rev-vdW-DF2 predicts that tetragonal tungsten monoboride has an energy of a Cmcm structure above this one of 0.013 eV/atom.